Cl on Se's site beside a vacancy of Se in the same plane in free-standing monolayer 2H-WSe2 by r2SCAN+rVV10 (remark: not checked against measurements) -> Eb for neutral pair from neutral constituents (energy released on pairing) 0.54 eV
(Re_MoV_S) pair in suspended monolayer 2H-MoS2 by rev-vdW-DF2 (remark: not checked against measurements) -> Eb for neutral pair from neutral constituents (energy released on pairing) 0.81 eV